DFT results

- stannite copper zinc germanium sulfide (1 1 0) surface, terminated by half a plane of Cu2S2, with ZnGeS2 beneath: r²SCAN outer atoms move out from slab middle (S) 0.24 Å, outer atoms move out from slab middle (Cu) -0.55 Å
- ZnGeAsP [Cc], (010) surface, ending in ZnGeAsP over ZnGeAsP: r²SCAN outer atoms move out from slab middle (Ge) -0.42 Å, outer atoms move out from slab middle (P) 0.07 Å, outer atoms move out from slab middle (As) 0.38 Å, outer atoms move out from slab middle (Zn) -0.46 Å
- TbAl4 [Imma], (011) surface, ending in half a plane of Al over Al and Al: r²SCAN outer atoms move out from slab middle (Al) -0.41 Å
- BaTm$_{2}$CoO$_{5}$(100) surface [Pnma, no. 62], terminated by 2 O, with Tm beneath: r²SCAN+U outer atoms move out from slab middle (O) -0.12 Å
- CoSi$_{2}$(100) surface [Cmce, no. 64], terminated by half a layer of Si, with Co beneath: r²SCAN outer atoms move out from slab middle (Si) -0.19 Å
- Sn$_{3}$BiAs$_{4}$(110) surface [Cmmm, no. 65], terminated by half a layer of SnBi, with 2 As beneath: r²SCAN+rVV10 outer atoms move out from slab middle (Bi) -0.18 Å, outer atoms move out from slab middle (Sn) -0.23 Å
- Cu$_{2}$InGaO$_{4}$(10$\bar{1}$1) surface [P$\bar{3}$m1, no. 164], terminated by half a layer of In, with O beneath: r²SCAN outer atoms move out from slab middle (In) 0.17 Å
- Mg4RhPd [P4/mmm], (100) surface, ending in half a plane of Mg2Pd over Mg2Rh: r²SCAN outer atoms move out from slab middle (Pd) -0.08 Å
- La2Au [Pnma], (101) surface, ending in La over Au: r²SCAN outer atoms move out from slab middle (La) -0.34 Å
- SrAs$_{3}$(11$\bar{1}$) surface [C2/m, no. 12], As-terminated, with As and Sr beneath: r²SCAN+rVV10 outer atoms move out from slab middle (As) 0.00 Å
- pyrite-type RhSe2 [Pa-3], (100) surface, ending in Se over Rh: r²SCAN outer atoms move out from slab middle (Se) 0.01 Å
- BaCa$_{2}$Ge$_{3}$O$_{9}$(010) surface [P$\bar{1}$, no. 2], O-terminated, with O, Ba, Ge and O beneath: r²SCAN outer atoms move out from slab middle (O) -0.16 Å
- paramontroseite VO2 [Pnma], (100) surface, ending in O over V: r²SCAN outer atoms move out from slab middle (O) -0.04 Å
- NbRhGe [Pnma], (210) surface, ending in Ge over Nb: r²SCAN outer atoms move out from slab middle (Ge) 0.08 Å
- CsSbS2 [P21/c], (110) surface, ending in Cs over S: r²SCAN+rVV10 outer atoms move out from slab middle (Cs) -0.18 Å
- La$_{2}$Au$_{4}$GeSi$_{3}$(001) surface [P$\bar{4}$m2, no. 115], terminated by half a layer of Au, with Si beneath: r²SCAN outer atoms move out from slab middle (Au) -0.47 Å
- C$_{14}$H$_{13}$AgBF$_{4}$N$_{5}$(010) surface [P$\bar{1}$, no. 2], terminated by H (out of HF), with F, F (out of HF) and H beneath: r²SCAN+rVV10 outer atoms move out from slab middle (H) 0.04 Å
- RhTe6Br3 [R-3c], (11-20) surface, ending in Br over Te2Br2: r²SCAN+rVV10 outer atoms move out from slab middle (Br) -0.01 Å
- La$_{3}$HfBi$_{5}$(11$\bar{2}$0) surface [P6$_{3}$/mcm, no. 193], La-terminated, with Bi, 2 La, 2 Bi and Hf$_{2}$Bi$_{4}$ beneath: r²SCAN+rVV10 outer atoms move out from slab middle (La) -0.41 Å
- DyPd2Sn [Fm-3m], (111) surface, ending in half a plane of Sn over Pd: r²SCAN outer atoms move out from slab middle (Sn) -0.18 Å
- 2H-YCuO2 [P63/mmc], (10-10) surface, ending in CuO2 over 2 Y: r²SCAN outer atoms move out from slab middle (Cu) -0.14 Å, outer atoms move out from slab middle (O) -0.12 Å
- K4OBr2 [I4/mmm], (001) surface, ending in K over Br: r²SCAN+rVV10 outer atoms move out from slab middle (K) -0.04 Å
- LiWSbO$_{6}$(010) surface [Pbcn, no. 60], terminated by 2 O, with Li beneath: r²SCAN outer atoms move out from slab middle (O) 0.00 Å
- Ca$_{10}$Al$_{6}$Ge$_{9}$(11$\bar{2}$0) surface [R$\bar{3}$m, no. 166], Ca-terminated, with Ge beneath: r²SCAN outer atoms move out from slab middle (Ca) -0.44 Å
- Y$_{5}$Bi$_{4}$Se(110) surface [I4/m, no. 87], YBi-terminated, with Bi beneath: r²SCAN+rVV10 outer atoms move out from slab middle (Y) -0.29 Å, outer atoms move out from slab middle (Bi) 0.20 Å
- As$_{2}$TeSe$_{2}$(001) surface [C2/m, no. 12], As-terminated, with Se and Te beneath: r²SCAN+rVV10 outer atoms move out from slab middle (As) -0.09 Å
- BaGe$_{2}$F$_{6}$(110) surface [C2/c, no. 15], terminated by half a layer of F, with GeF beneath: r²SCAN outer atoms move out from slab middle (F) -0.78 Å
- TiPo(0001) surface [P6$_{3}$/mmc, no. 194], terminated by half a layer of Po, with Ti beneath: r²SCAN outer atoms move out from slab middle (Po) -0.43 Å
- Sc$_{2}$RuSi$_{2}$(20$\bar{1}$) surface [C2/m, no. 12], Sc-terminated, with Si beneath: r²SCAN outer atoms move out from slab middle (Sc) -0.21 Å
- FeMoN2 [P63/mmc], (10-10) surface, ending in N over FeMo: r²SCAN outer atoms move out from slab middle (N) -0.21 Å
- LiGaBr4 [P21/c], (010) surface, ending in Li over Br: r²SCAN+rVV10 outer atoms move out from slab middle (Li) -1.25 Å
- TmNiGa$_{2}$(010) surface [Cmcm, no. 63], Tm-terminated, with 2 Ga beneath: r²SCAN outer atoms move out from slab middle (Tm) -0.16 Å